transition-state theory on r²SCAN+rVV10 gives the reaction HfCl4 → HfCl3* + Cl* at a full inhibitor layer of butylamine (bound by BuNH2 → C4H10N* + ½ H2; 6.1 per nm²), less one molecule per cell, on clean (110) facet of W (surface cell area 1.48 nm², p = 10 Pa) (remark: not checked against measurements; from a constrained structure, not a true saddle; the inhibitors move aside, over an unknown barrier; the product can fall back, so it assumes a further step that takes 1 s; the top may be a constrained point on the way into the layer; with estimated vibrations) a log10 of the net rate per site in s⁻¹ at 150 °C, ignoring competing reactions of -20.7, a log10 of the net rate per site in s⁻¹ at 250 °C, ignoring competing reactions of -16.9 and a log10 of the net rate per site in s⁻¹ at 350 °C, ignoring competing reactions of -15.2.